| crystal | symmetry | functional | remark | energy of formation [eV per atom] | experimental value |
|---|---|---|---|---|---|
| B5PAs2Sb2 | Imm2 | DFT (r2SCAN) | - | 0.1 | - |
| AuPbBi | F4̄3m, No. 216 | DFT (PBEsol) | - | -0.1 | - |
| Hg₃Zn₂S₅ | Cm, No. 8 | hybrid DFT (HSE06) | - | -0.5 | - |
| cubic perovskite BaTiO₃ | - | TM | - | -3.3 | BaTiO3 (P4mm): formation enthalpy = -1659.8 kJ/mol (298 K) |
| Zn₂HgSe₂Te | Cm, No. 8 | hybrid DFT (HSE06) | doubtful: it includes the strain energy of another functional's geometry | -0.6 | - |
| Y6LuGaO | F-43m | LAK | doubtful: it includes the strain energy of another functional's geometry | -0.7 | - |
| Cr₃Fe | P6₃/mmc, No. 194 | vdW-DF-cx | doubtful: it includes the strain energy of another functional's geometry | 0.3 | - |
| PtCuGaCd | F4̄3m, No. 216 | DFT (r2SCAN) | - | -0.2 | - |
| MgIr₂Sn₂ | P4/nmm, No. 129 | SevenNet-l3i5 (machine-learned potential) | - | -0.2 | - |
| Y₃CuS₆ | P1̄, No. 2 | MACE-MPA-0 (machine-learned potential) | - | -1.5 | - |
| CrAu₃ | Pm3̄m, No. 221 | PET-OMat-S (machine-learned potential) | - | 0.0 | - |
| LaYP₂ | R3̄m, No. 166 | MACE-MPA-0 (machine-learned potential) | - | -1.6 | - |
| WCrOs | Imma | MS-B86bl | - | 0.1 | - |
| NbO | P4/nmm, No. 129 | DFT (LDA) | - | -2.1 | NbO (cubic, Pm-3m): formation enthalpy = -415 kJ/mol (298 K) |
| SrLaLiSTe₂ | Cmcm, No. 63 | BLYP | doubtful: it includes the strain energy of another functional's geometry | -1.7 | - |
| In₂GaP₃ | P4̄m2, No. 115 | DFT (r2SCAN) | - | -0.4 | - |
| KYNi6O8 | R-3 | PBE+U | - | -1.4 | - |
| Y2IrCo3 | R-3m | DFT (PBEsol) | doubtful: it relaxed to a cell whose proportions differ from the given one's by over 8% | -0.4 | - |
| Sc₂Si₄O₁₁ | P1̄, No. 2 | r²SCAN+rVV10 | doubtful: it includes the strain energy of another functional's geometry | -3.2 | - |
| Ti₄MnSe₈ | C2/m, No. 12 | DFT (PBEsol) | - | -1.1 | - |
| RbVBr₆ | F4̄3m, No. 216 | hybrid DFT (HSE06) | - | -1.1 | - |
| Ga₆P₄SbAs | C222, No. 21 | PET-OMAD-S (machine-learned potential) | - | -0.3 | - |
| In3Ga2AsSb4 | R3m | DFT (PBEsol) | - | -0.1 | - |
| Sr₂NiO₃F | P4/nmm, No. 129 | hybrid DFT (HSE06) | - | -2.5 | - |